According to DFT-r2SCAN, Ga2Bi2Se5 (space group P-3m1) (remark: doubtful: it includes the strain energy of another functional's geometry) has a formation energy from the elements of -0.39 eV/atom.
At the vdW-DF-C09 level, carbon diselenide (space group #164) (remark: doubtful: it includes the strain energy of another functional's geometry) shows a formation energy from the elements of 1.32 eV/atom.
According to SevenNet-0+D3(BJ) (machine-learned potential), CdHg2MgSe4 (space group #160) (ordering with R3m symmetry, 10% of pairs unlike) has a formation energy from the elements of -0.53 eV/atom.
According to SCAN+rVV10, GeSb4Se7 (space group #164) has a formation energy from the elements of -0.24 eV/atom.
At the WC level, Zr3Pd3Al2Ga (space group Amm2) (remark: doubtful: it includes the strain energy of another functional's geometry) shows a formation energy from the elements of -0.79 eV/atom.
At the MS-B86bl level, CuPt8 (space group #139) (remark: doubtful: it includes the strain energy of another functional's geometry) shows a formation energy from the elements of -0.05 eV/atom.
According to DFT (LDA), Cu3GaPd4 (space group #65) (ordering with Cmmm symmetry, 42% of pairs unlike) (remark: doubtful: it includes the strain energy of another functional's geometry) has a formation energy from the elements of -0.31 eV/atom.
According to MACE-MPA-0 (machine-learned potential), cobalt mononitride (space group #186) has a formation energy from the elements of 0.13 eV/atom.
According to DFT-r2SCAN, Cl6SnZn (space group #147) has a formation energy from the elements of -1.12 eV/atom.
According to PET-OMAD-S (machine-learned potential), MoNbS4 (space group Pmma) (remark: doubtful: it includes the strain energy of another functional's geometry) has a formation energy from the elements of -1.06 eV/atom.
At the PET-OMat-S (machine-learned potential) level, Co3S2Sn2 (space group #166) shows a formation energy from the elements of -0.36 eV/atom.
At the BEEF-vdW level, Al2Ga2PAs3 (space group F-43m) shows a formation energy from the elements of -0.44 eV/atom.
According to DFT-HSE06, Bi2NaPb2Rb (space group #156) has a formation energy from the elements of -0.25 eV/atom.
According to PET-OMat-S (machine-learned potential), Ag3Ba2Ga4Pd (space group #115) has a formation energy from the elements of -0.37 eV/atom.
At the SevenNet-l3i5 (machine-learned potential) level, CsH7Y2 (space group #65) shows a formation energy from the elements of -0.31 eV/atom.
At the DFT-HSE06 level, FePdPtTe6 (space group #149) (remark: doubtful: it includes the strain energy of another functional's geometry) shows a formation energy from the elements of -0.24 eV/atom.
According to DFT-PBEsol, Fe2Hf2Zn (space group #71) has a formation energy from the elements of -0.26 eV/atom.
At the DFT-PBEsol level, S2Sb2Se (space group #109) shows a formation energy from the elements of -0.06 eV/atom.
According to r2SCAN+D3(BJ), C11H12FAtN4O3 (space group #1) (remark: doubtful: the cell isn't fully relaxed) has a formation energy from the elements of -0.29 eV/atom.
According to DFT-HSE06, Al6AsGa2N4Sb3 (space group #8) (remark: doubtful: it includes the strain energy of another functional's geometry) has a formation energy from the elements of -0.37 eV/atom.
According to DFT-PBEsol, Au3NbTe4 (space group #46) has a formation energy from the elements of -0.06 eV/atom.
According to vdW-DF2, CrIr9Sc2 (space group #123) (remark: doubtful: it includes the strain energy of another functional's geometry) has a formation energy from the elements of -0.45 eV/atom.
At the PET-OMat-S (machine-learned potential) level, Ga3N4Y (space group #25) shows a formation energy from the elements of -0.67 eV/atom.
At the DFT (LDA) level, NaPb2RbSb2 (space group #156) (remark: doubtful: it includes the strain energy of another functional's geometry) shows a formation energy from the elements of -0.27 eV/atom.
At the DFT-r2SCAN level, stannous sulfide (space group #221) shows a formation energy from the elements of -0.09 eV/atom. When SnS (Pnma) is measured, the formation enthalpy is -100 kJ/mol (298 K).
According to SOGGA, B2Ba2CdO6 (space group #166) has a formation energy from the elements of -2.48 eV/atom.
At the DFT-PBEsol level, ordered AlAs0.4Sb0.6 (space group #166) shows a formation energy from the elements of -0.08 eV/atom.
At the rev-vdW-DF2 level, HfSnTaTe6 (space group #156) shows a formation energy from the elements of -0.37 eV/atom.
At the MACE-MPA-0 (machine-learned potential) level, IrMoNi3Rh3 (space group #115) shows a formation energy from the elements of -0.02 eV/atom.
At the DFT-r2SCAN level, LiAlSe2 (space group R3m) shows a formation energy from the elements of -1.14 eV/atom.
At the SOGGA11 level, HfZrTiPtS8 (space group P2/m) (remark: doubtful: it includes the strain energy of another functional's geometry) shows a formation energy from the elements of -1.08 eV/atom.
According to DFT-r2SCAN, Cd2GaLiSSe3 (space group #9) has a formation energy from the elements of -0.89 eV/atom.